1. Ru(0001) (clean surface), reaction [C2H5O]* + MoO2Cl2 → Cl* + [C2H5O]MoO2Cl at a full inhibitor layer of ethanol (bound by EtOH → C2H5O* + ½ H2; 5.7 per nm²), 1.57 nm² periodic slab, gas held at 10 Pa: transition-state theory on rev-vdW-DF2//r2SCAN+rVV10 (remark: not checked against measurements; a higher saddle may lie on the way; a lower path may exist; from a constrained structure, not a true saddle; the adsorbed precursor is ionized, so this holds only at about one per cell; the top may be a constrained point on the way into the layer; with estimated vibrations) Arrhenius activation energy of the reaction from the adsorbed state (400 °C) 0.68 eV, log10 of the rate constant of the reaction from the adsorbed state in s⁻¹ (400 °C) 7.1
2. bixbyite In2O3 (space group Ia-3), Au on In's site, S6-symmetric In site, charge +2: DFT (r2SCAN) on-site force constant of Au (softest direction) 34.5 eV/Å², on-site force constant of Au (intermediate direction) 45.7 eV/Å², on-site force constant of Au (stiffest direction) 45.7 eV/Å²